Calculated properties

| Compound | Space group | Case | Theory | Remark | Result |
|---|---|---|---|---|---|
| bare ruthenium(0001) | - | reaction Ru(chd)(CO)3 → C9H7O3Ru* + H* (by C-H scission; Ru(chd)(CO)3 = tricarbonyl(1,3-cyclohexadiene)ruthenium) at a full inhibitor layer of butylphosphonic acid (bound by BuPO3H2 → PC4H10O3* + ½ H2; 5.7 per nm²), less one molecule per cell,, 1.57 nm² surface unit cell | rev-vdW-DF2//r2SCAN+rVV10 | not checked against measurements; the reference layer relaxed to a lower form | reaction energy from the separated reactants to the adsorbed products 2.03 eV |
| clean (111) surface of copper | - | surface Cu atom (bonded to 9 Cu, and to Al of the adsorbate; level with the adsorbate-free surface's top heavy atom; one of 2 alike) beside intact adsorbed AlMe3, coverage 1.14 × 10¹⁴ cm⁻² | r2SCAN ΔSCF on r2SCAN+rVV10 geometries | its lab check passed, but had no case like this | BE(Cu 2p3/2) relative to the Fermi edge with single-line experimental calibration 932.74 eV; Cu 2p3/2 chemical shift referenced to the substrate's own Cu 2p3/2 line -0.07 eV; initial-state contribution to the Cu 2p3/2 core-level shift relative to the substrate peak -0.10 eV; final-state contribution to the Cu 2p3/2 core-level shift relative to the substrate peak 0.03 eV |
| F-terminated amorphous Al₂O₃ (7.2 F nm⁻²) | - | F atom (bonded to Si, and to Al of the surface; F-Si 1.81 Å, F-surface Al 1.76 Å; one of 2 alike) of intact adsorbed SiF4, coverage 0.90 × 10¹⁴ cm⁻² | PBEsol ΔSCF on r2SCAN+rVV10 geometries | its lab check passed, but had no case like this; one small patch, and a learned potential made the glass; the surface is metastable, as it has a lower form; at best metastable, as a reacted form is lower; a bond of the surface opens | F 1s core-level binding energy (CLBE, from the surface's pre-adsorption vacuum level, aligned to one measured peak) 693.97 eV |
| H₂SO₄-mediated Si–N bond cleavage in the Si(NH₂)₃-N(SiH₃)₂ cluster model of SiN_x in water | - | 3 additional explicit water molecules, 1 M preassociated etchant, associative pathway | ωB97M-V/C-PCM//B3LYP-D4 | this method missed its lab check | ΔG‡ of TS4 measured from the separated reactants (Si–O bond-forming step, 25 °C) -50.8 kJ mol⁻¹; G_rel of the 4th intermediate (adduct, 25 °C, separated reactants as reference) -133.5 kJ mol⁻¹; free energy at 25 °C of the 5th transition state, with 2 H transfers, taking the separated reactants as zero -46.4 kJ mol⁻¹; G(fifth intermediate, adduct) − G(separated reactants) at 25 °C -58.6 kJ mol⁻¹; free energy of the sixth transition state (Si-N bond breaking) relative to the isolated reactants at 25 °C -57.4 kJ mol⁻¹; relative Gibbs energy of the post-reaction complex (25 °C, separated reactants as zero) -121.5 kJ mol⁻¹ |
| reaction IrCp(CO)2(g) + 5/12 O2(g) → Ir(s) + 5/6 CpH(g) + 17/6 CO(g) | - | - | CCSD(T) with measured sublimation enthalpies | - | ΔH_298K for the reaction -0.27 eV |
| (213̄4) twin boundary of HCP Re | - | - | DFT-r2SCAN | this method missed its lab check | EGB 1.621 J m-2; area-normalised excess volume 0.16 angstrom |
| HfO₂ (Pca2₁) | - | coherent (nucleation-free) switching via the tetragonal phase, (101) film, -1% biaxial strain | r2SCAN+rVV10 | - | volume per cation at the transition state 32.82 Å^3; computed VBM–CBM gap (at the transition state) 5.32 eV |
| 4H-SiC | - | N-on-C substitution paired with the H interstitial, at the k site of C, total magnetic moment 0 μ_B for q = +2 and 1 μ_B for q = +1 | HISS | it has rearranged away from the named sites; one charge is never the lowest (negative U); the pair isn't bound at some charges; this method missed its lab check | (2+/+) thermodynamic transition level above the valence band edge 2.34 eV; (2+/+) thermodynamic transition level below the conduction band edge 1.34 eV |
| interstitial boron impurity at the Σ3 (111)[11̄0] symmetric tilt grain boundary in body-centered cubic molybdenum | - | one B per 0.17 nm² of grain boundary, 0 K tensile test along the boundary normal without Poisson contraction, 30-site bicrystal, smallest width 4.5 Å, boundary separation 14 Å, strain referenced to the pristine bicrystal length, tensile positive | DFT-r2SCAN | - | normal stress at 18% elongation 33.9 GPa; normal stress at 19.5% elongation 34.9 GPa |
| a-InGaZnO₄ | - | O atom (bonded to 3 In and 1 Zn; 3.08 Å from the defect) at interstitial H (charge -1; as H on metal; nearest metals In at 1.8 Å, In at 2.0 Å, Ga at 3.0 Å, Ga at 3.0 Å and In at 3.1 Å) | DFT-r2SCAN | not checked against measurements; a learned potential made the glass; usually not the lowest form at this charge; includes a lasting rearrangement of the glass; without the cell's charged background, about 0.2 eV higher per unit of positive charge; with the core hole its sign may differ | ΔEB(O 1s, initial state) with respect to the pristine-film O average 0.22 eV; O 1s binding energy shift without final-state effects, relative to the same atom in the absence of the defect -0.18 eV |
| amorphous Si₃N₄ with 4.3 NH₂ and 4.3 NH per 100 Å² of surface | - | reaction N-H* + SiCl4 → N-SiCl3* + HCl, lateral cell area 1.16 nm², under 10 Pa of gas | transition-state theory on HSE06-D3(BJ)//r2SCAN+rVV10 | r2SCAN+rVV10 missed its lab check on sticking probabilities; its edge-sharing tetrahedra may be unusually reactive; one patch of a glass that a learned potential made; the slab has a lower form | log10 of the reactive sticking coefficient at 250 °C -0.1 |
| AlB2-type Ga₂Ca | - | r2SCAN-optimized geometry | HSE06 + Boltzmann transport with a constant mean free path | the same calculation in r2SCAN missed its lab check; the lattice has imaginary phonons at 295 K in one or more functionals | 1/(e·abs(mean RH)) at 295 K 2.06 ×10²² cm⁻³; Hall-effect mobility at 295 K per nm of carrier mean free path 1.85 cm²/(V s) |
| a Si vacancy near the interface of HfO2 on Si(001) | - | 4.6 Å into the Si from interface 1, the upper (001) face of Si against HfO2, at a site bonded to 4 Si | TASK | one site in one model; shallow levels aren't counted; the defect moves or rebonds away from this site | preferred charge state for a Fermi level at the Si valence-band edge 0.00 e; most stable charge state for a Fermi level at the Si conduction-band edge -1 e |
| splitting of the Si–N linkage of Si(OSiH₃)₂(OH)-NHSiH₃ (a molecular model of silicon oxynitride) by a molecule of HF in aqueous media | - | associative attack at 1 molar etchant, with 3 more water molecules included explicitly | r2SCAN-D4/SMD//B3LYP-D4 | this method missed its lab check; in ωB97M-V/SMD it lies below a neighboring minimum, so is no barrier from that side | relative free energy of the second transition structure (H transfer) at 25 °C, with the sum of the isolated reactants set to zero 32.6 kJ mol⁻¹ |
| Ge(100)-(2×1), with one H on each dimer atom | - | etch step (*Ge)2(*GeH)GeH + H(g) → (*Ge)2GeH2 + *GeH• (H• breaking the Ge-Ge dimer bond), 1.28 nm² cell | r2SCAN+rVV10 | not checked against measurements | product energy relative to the separated reactants -1.33 eV |
| m-ZrO₂ | - | vacancy on O's site, three-coordinate oxygen site, charge state +2, defect density 1 × 10^20 cm^-3, without electron-phonon scattering | r2SCAN + T-matrix and Boltzmann transport | this method missed its lab check on dopants that give free carriers; the defect's scattering is probably a little low; the host's anharmonic force constants fit less well than usual; a lower structure may have been missed; this charge state may not be the stable one | mean defect scattering rate of 1.5 THz phonons 2.9 ns⁻¹; mean defect scattering rate of 2 THz phonons 8.9 ns⁻¹; mean defect scattering rate of 3 THz phonons 68 ns⁻¹; mean defect scattering rate of 4 THz phonons 120 ns⁻¹; mean defect scattering rate of 6 THz phonons 140 ns⁻¹; mean defect scattering rate of 8 THz phonons 160 ns⁻¹ |
| one I atom filling a single Si vacancy 4.4 Å beneath the Co/Si-terminated (100) facet of CoSi | - | - | RPBE on rescaled rev-vdW-DF2 geometries | the same calculation in rev-vdW-DF2 missed its lab check on pure metals; the clean slab may be magnetic | I-for-Si substitutional energy with μ(I) = E(HI, gas) − ½E(H₂, gas) and μ(Si) = E(solid Si) per atom 5.91 eV |
| (101) surface of α-cristobalite SiO₂ with a single-silanol density of 4.9 nm⁻² | - | C atom (in C6H17HfN2O2; bonded to 3 H and C; one of 2 alike) of the adsorbed product of the step O-Hf(NEtMe)3* + H2O2 → O-Hf(NEtMe)2(OOH)* + HNEtMe (earlier: Hf(NEtMe)4 binds at O-H and loses NEtMe as HNEtMe), coverage 0.61 × 10¹⁴ cm⁻² | HSE06 ΔSCF on r2SCAN+rVV10 geometries | its lab check passed, but had no case like this; the product may have lower forms | C 1s core-level binding energy (CLBE, from the surface's pre-adsorption vacuum level, aligned to one measured peak) 289.75 eV |
| aqueous [Cu(C6H5O7)(H2O)]²⁻ | - | roughly tetrahedral, singlet, ligand bound by 1 alcohol OH and 2 carboxyl O, protonated at coordinated alcohol O; ligand, in any protonation state: citrate | B3LYP-D4/C-PCM with no outer waters | - | highest harmonic vibrational frequency 3824 cm^-1 |
| H-covered Si(110) with one adatom bound to each topmost Si | - | etch step (*Si)SiF3 + HF(g) → *SiH + SiF4(g) (HF breaking the last Si-Si back bond; once the site has reacted with 2 HF), 1.25 nm² supercell | HSE06-D3(BJ)//r2SCAN+rVV10 with a CCSD(T) cluster correction | not checked against measurements | initial-state adsorption energy Ead (negative for binding) -0.17 eV |
| the gas-phase dissociation InMe2(AsH3) → InMe2 + AsH3 | - | - | B2GP-PLYP-D3(BJ)//ωB97X-D3(BJ) | not checked against measurements | bond dissociation energy D_0 0.23 eV |
| cubic Sc₂O₃ | No. 206 | Zn interstitial | r2SCAN with HSE06 band edges | a lower state may be missing | zero-phonon energy for hole capture at a centre of charge 0 4.12 eV; Franck–Condon relaxation energy on hole trapping by the 0 charge state 1.04 eV; average phonon energy ⟨ħω⟩ for hole trapping at a defect of charge 0 67 meV; HR factor S, lower limit (h⁺ capture, charge state 0) 15.6; classical barrier ΔEb for non-radiative hole capture in the 0 charge state 2.29 eV; full width at half maximum of the emission band at 300 K for hole capture at charge 0 0.67 eV |
| amorphous In-Ga-Zn-O (In:Ga:Zn = 1:1:4) | - | O atom (bonded to 1 Ga and 3 Zn; 3.31 Å from the defect) at an O vacancy (charge +2; the missing O was bonded to 1 In and 3 Zn; nearest metals Zn at 2.4 Å, Zn at 2.4 Å, Zn at 2.4 Å, In at 2.6 Å and Zn at 3.1 Å) | DFT-r2SCAN | not checked against measurements; a learned potential made the glass; includes a lasting rearrangement of the glass; without the cell's charged background, about 0.2 eV higher per unit of positive charge; with the core hole its sign may differ | ΔEB(O 1s, initial state) with respect to the pristine-film O average 0.62 eV; O 1s binding energy shift without final-state effects, relative to the same atom in the absence of the defect -0.02 eV |
| ordered Ge₀.₂₅Si₀.₇₅ | No. 115 | Er-on-Si substitution, chemically ordered alloy, 2g lattice site, coordination shell of 2 Si and 2 Ge with mean radius 2.38 Å | DD-RSH-CAM | a charge may not be stable; this method missed its lab check on levels | zero-phonon transition energy for electron capture by the q = 0 defect 0.64 eV |
| hexagonal GaN | - | P-on-N substitution, charge +1, spin 1/2, about C1 symmetry, nucleus: P with 4 Ga at 2.23 to 2.29 Å, part of the defect and with the most spin | DD-PBE0 on HSE06 geometries | - | local spin population from Voronoi analysis 0.318 electrons |
| Bi₄Cd₃Ba₂ | No. 64 | r²SCAN meta-GGA geometry, axes labelled b, c, a from longest to shortest | DFT-r2SCAN | without dispersion, so weakly bound layers or chains may lie too far apart | areal ballistic conductance for transport normal to the (001) plane 0.132 ×10¹⁵ S/m²; areal ballistic conductance for transport normal to the (100) plane 0.290 ×10¹⁵ S/m²; areal ballistic conductance for transport normal to the (010) plane 0.0849 ×10¹⁵ S/m²; areal ballistic conductance for transport normal to the (110) plane 0.272 ×10¹⁵ S/m²; areal ballistic conductance for transport normal to the (101) plane 0.253 ×10¹⁵ S/m²; areal ballistic conductance for transport normal to the (011) plane 0.125 ×10¹⁵ S/m² |
| the aqueous cleavage of the Si-O bond of Si(OH)2F-OSiH3 (a cluster model of SiO2) by OH⁻ | - | 3 further explicit waters, etchant at 1 mol/L, an alternative to the lowest path found, associative path | r2SCAN-D4/SMD//B3LYP-D4 | this method missed its lab check | ΔG‡(25 °C, largest rise from reactants or any earlier minimum) 58.1 kJ mol⁻¹ |
| Au_5 on O-terminated TiN(111), O filling every site of the next N layer | - | most stable structure located, not reacted with the substrate | r2SCAN+rVV10 | this method missed its lab check; a larger cell may hold a lower, longer shape; an idealized termination | per-atom energy with the bulk metal as zero 1.50 eV; Eb/n relative to isolated gas-phase atoms (positive = bound) 2.32 eV |
| free-standing brookite TiO₂(001) slab with 6 cation layers | - | indexing cell 9.2 Å × 5.4 Å × 5.1 Å, O-to-NH substitution density of 2 per 50 Å² per side | r2SCAN+rVV10 | not checked against measurements; sensitive to the arrangement of H; the k-mesh can miss a band edge | E_vac − E_VBM averaged over both surfaces 6.81 eV; EA (average of both surfaces) 4.01 eV; computed VBM–CBM gap (counting any surface states) 2.80 eV |
| Hf₀.₅Zr₀.₅O₂ (polar orthorhombic Pca2₁) doped with Y on 6.25% of the cation sublattice and charge-balanced by vacancies on 1.56% of O sites | - | (111) epitaxial film, biaxial strain of -2%, alloy modelled by one Hf₁₅Zr₁₅Y₂O₆₃ SQS, spatially uniform switching via a tetragonal structure | DFT-r2SCAN | not checked against measurements | polarization reversal barrier 43.4 meV per formula unit; energy difference between the reversed and initial states at fixed dopant positions 20.2 meV per formula unit; ½ΔP on switching, c-axis component 50.2 μC/cm² |
| monoclinic (P21/c) ZrO2 with B on 6.25% of the cation sites and compensating vacancies on 1.56% of the O sites | - | stress-free, one quasi-random Zr30B2O63 cell | r2SCAN+rVV10 | not checked against measurements | direction-averaged optical permittivity 4.70 |
| dissociative electron attachment to gas-phase MoO(NH₂) producing MoO⁻ and NH₂ | - | - | ωB97M-V//ωB97X-D3(BJ) | not checked against measurements; a ground state's spin is unsure | thermochemical onset at 0 K 2.83 eV |